Simulation summary

| compound | symmetry | method | result |
|---|---|---|---|
| tetragonal Al4Rh5Zr | P4/mmm | r2SCAN | absorption cross section per particle volume (C_abs/V) for a small sphere immersed in water, 400 to 700 nm 17 μm²/μm³; absorption cross section per particle volume (C_abs/V) for a small sphere immersed in water, 700 to 1350 nm 5.3 μm²/μm³ |
| monoclinic MnRbP2S7 | C2 | r2SCAN+rVV10 | shortest P–S distance 2.00 Å; shortest Mn–S distance 2.36 Å; shortest Rb–S distance 3.38 Å |
| hexagonal Al3ZrHf5 | P63/mcm | r2SCAN | Hf 5d orbital occupancy per atom 3.1; DOS-weighted average of E − EF over occupied Hf 5d states -1.64 eV; Zr 4d orbital occupancy per atom 3.1; DOS-weighted average of E − EF over occupied Zr 4d states -1.47 eV; Al 3p orbital occupancy per atom 2.4; DOS-weighted average of E − EF over occupied Al 3p states -2.32 eV |
| rhombohedral Fe8TiY3 | R3m | r2SCAN | modulus of elasticity in shear 56.8 GPa; modulus of elasticity 146 GPa; Poisson's ratio 0.28; crystal density 6.66 g/cm3; incompressibility K 112 GPa; A^U 0.10 |